First-principles data

Formula  System  Method  Remark  C_Q(¹⁷O) [MHz]
a-InGaZnO (In:Ga:Zn = 2:1:3)  O atom (bonded to 2 In and 1 Zn; to 3 In and 1 Zn without the defect; 2.92 Å from the defect) at an O vacancy holding one H (charge -1; as H on metal; the missing O was bonded to 2 In and 2 Zn; nearest metals Zn at 1.9 Å, In at 1.9 Å, Zn at 2.3 Å, In at 2.6 Å and Zn at 3.7 Å)  HSE06 on r2SCAN geometries  such values missed their lab check; a learned potential made the glass; it may ionize in a larger cell; metals trap two of the electrons, and in HSE06 such forms are almost never as stable as charge +1  -4.49
a-InGaZnO (In:Ga:Zn = 1:1:4)  O atom (bonded to 4 Zn at 1.92 to 2.03 Å), sample 2, generated by quenching, no defect introduced  LAK on r2SCAN geometries  such values missed their lab check; a learned potential made the glass  1.79